Computed values

compound & space group & case & functional & remark & result \\
\hline
InGaZnO$_4$ in the amorphous state & - & O atom (neighbours Zn at 1.94 Å (which has 3 O), Zn at 1.98 Å (4 O), Zn at 2.01 Å (3 O), Zn at 2.04 Å (5 O); 2.34 Å from the defect) at an O vacancy (charge +1; the missing O was bonded to 1 In, 1 Ga and 2 Zn; nearest metals Zn at 1.6 Å, Ga at 1.9 Å, Zn at 2.3 Å, In at 3.0 Å and Ga at 3.2 Å) & LAK on r2SCAN geometries & a learned potential made the glass; the structure isn't a minimum in HSE06; this form is never the stable one in HSE06 & l = 0 component of the spin population in the atom's PAW augmentation sphere 0.008 electrons; atomic p spin population (PAW sphere) 0.049 electrons \\
V$_2$AlC & P6$_3$/mmc & interstitial H atom, alternative low-energy configuration, H coordinated to 3 Al and 2 V, 1.67 Å from the closest Al site of the defect-free lattice & PBEsol on rescaled r2SCAN geometries & not checked against measurements & relative energy (above r2SCAN's most stable site, which has H next to 3 V and 3 Al and 1 C; without zero-point energy) 0.30 eV \\
amorphous SiO$_2$ film surface with an areal OH density of 4.1/nm² & - & reaction AlMe2(OiPr) → AlC4H10O* + CH3* (AlMe2(OiPr) = isopropoxodimethylaluminium), simulation cell cross-section 1.45 nm² & r2SCAN+rVV10 & one patch of a glass that a learned potential made; the slab has a lower form & transition-state Bader charge of the reacting Si atom 3.27 e; transition-state Bader charge of the reacting O atom -1.70 e; transition-state Bader charge of the reacting Al atom 2.49 e; transition-state Bader charge of the reacting C atom -0.69 e \\
HfO$_2$/SiO$_2$ stack on Si(110) & - & Si dangling bond (backed by three Si, a centre of the Pb family) near the interface, 0.9 Å into the Si from interface 1, the upper (110) face of Si against SiO2, total charge 0, reaction: Si• + H2 → Si-H + H & HISS & one path at one site in one model; the released atom ends up bonded, not free; the same calculation in HSE06 missed its lab check & energy change from the isolated neutral dangling bond and gaseous H$_2$ to the initial state 0.39 eV; energy of the transition state with respect to the neutral dangling bond plus free H$_2$ 1.75 eV; final-state energy, E$_{FS}$, with the bare neutral dangling bond and H$_2$ in the gas phase as the energy zero 0.82 eV; ΔE$_{rxn}$ (separated reactants → separated products) 1.45 eV \\
a-SiBCN containing 8 at.% H (Si$_{28}$B$_{24}$N$_{54}$C$_8$H$_{10}$ cell) & - & one H2 molecule, lowest-energy interstitial site of one cell, centre 2.39 Å from the nearest pristine host atom, shortest nonbonded contact H···H 2.31 Å & PBE0-D3(BJ) on r2SCAN+rVV10 geometries & not checked against measurements; the glass is a bond-switching model; for the intact gas, which may also react with the glass & solution energy (relative to the free gas, negative if bound) -0.20 eV \\
an isolated pair of neutral Mg and Tl atoms & - & lowest electronic state found, relative to the separate atoms & scalar-relativistic r2SCAN & not checked against measurements & pair potential V(r) at r = 0.25 Å 9197.2 eV; pair potential V(r) at r = 0.3 Å 5909.2 eV; pair potential V(r) at r = 0.35 Å 3991.8 eV; pair potential V(r) at r = 0.4 Å 2796.2 eV; pair potential V(r) at r = 0.45 Å 2003.3 eV; pair potential V(r) at r = 0.5 Å 1458.3 eV \\
amorphous In-Ga-Zn-O (In:Ga:Zn = 3:1:1) & - & O atom (bonded to 2 Ga and 1 Zn; 2.61 Å from the defect) at interstitial H (charge -1; as a hydroxyl; nearest metals Zn at 2.3 Å, Zn at 2.4 Å, Ga at 2.5 Å, Ga at 2.6 Å and In at 2.6 Å) & r²SCAN & such values missed their lab check; a learned potential made the glass; it may ionize in a larger cell; metals trap two of the electrons, and in HSE06 such forms are almost never as stable as charge +1 & oxygen-17 quadrupolar coupling C_Q 4.86 MHz; asymmetry η$_Q$ of the quadrupole coupling tensor 0.73 \\
baddeleyite-type HfO$_2$ & - & Mg at the Hf position, spin-polarized, total moment 0 μB at charge state 0 and 1 μB at charge state -1 & HSE06 & one charge is never the lowest (negative U); one vibration describes it poorly; from an extrapolated curve; such values missed their lab check & Huang–Rhys factor S for relaxation in charge state 0 from the geometry of charge state -1 32 \\
Hf2CuSi4 & Cmcm & r2SCAN structure, axes c < a < b & r2SCAN with spin–orbit coupling + Boltzmann transport with a constant mean free path & not checked against measurements & three-axis average of the transverse orbital MR at a field-mean free path product of 100 T nm 2.9 %; three-axis average of the transverse orbital MR at a field-mean free path product of 1000 T nm 87 %; longitudinal orbital MR (three-axis average, field × mean free path = 100 T nm) 1.2 %; longitudinal orbital MR (three-axis average, field × mean free path = 1000 T nm) 21 % \\
C & Fd-3m & substitutional F atom, charge 0, spin 3/2, about C3v symmetry, nucleus: C with 4 C at 1.54 to 1.55 Å, 2.52 Å from the atom with the most spin, mean of 3 alike & HSE06 & a state with opposed spins is lower; not HSE06's ground state & smallest-magnitude principal component of the carbon-13 HFC tensor 6.62 MHz; A(¹³C) principal value (second largest in magnitude) 7.74 MHz; principal ¹³C hyperfine coupling constant of largest magnitude 8.41 MHz; core-polarization contribution to the ¹³C isotropic hyperfine coupling constant -0.75 MHz \\
Al(CH$_3$)$_3$F_ads → Al(CH$_3$)$_3$_ads + F_ads on aluminum-terminated RuAl(100) & - & - & harmonic transition-state theory on rev-vdW-DF2 & this method missed its lab check on barriers & log10 of the forward rate constant in s⁻¹ at 200 °C 8.5; log10 of the forward rate constant in s⁻¹ at 300 °C 9.4; log10 of the forward rate constant in s⁻¹ at 400 °C 9.9; log10(k$_{rev}$/s⁻¹) at 300 °C, per site at unit coverages 10.1 \\
homogeneous gas-phase silylation step InF$_3$ + Si$_2$H$_6$ → In(SiH$_3$)F$_2$ + SiH$_3$F & - & - & PW6B95-D3(BJ)//ωB97X-D3(BJ) & not checked against measurements & H(products) − H(reactants) at 298 K -149.6 kJ/mol \\